We ran HSE06 hybrid DFT on RhCaAs (No. 187) (remark: doubtful: it includes the strain energy of another functional's geometry) and found that its energy of formation is -0.95 eV/atom. When Al<sub>2</sub>Ga<sub>4</sub>Sb<sub>5</sub>As (No. 21) is calculated with PET-MAD-S 1.6 (machine-learned potential), the energy of formation is 0.08 eV/atom.